Calculated properties

[DFT (r2SCAN)] melt-quenched W₂B interlayer about 10 Å thick between bcc W(110) electrodes, lowest-energy of 3 small samples, layers listed bottom to top, close-packed rows parallel (remark: a learned potential made the glass; the film has reacted with the leads): average QTAIM (Bader) charge of the interlayer B atoms = -1.00 e, average QTAIM (Bader) charge of the interlayer W atoms = 0.41 e
[DFT (r2SCAN)] the bcc W(110) / 7 B atoms per nm² / bcc W(110) junction, listed from the bottom up, close-packed rows parallel (remark: an idealized interface): average QTAIM (Bader) charge of the interlayer B atoms = -0.79 e, nearest-neighbor B-W distance (shortest) = 2.15 Å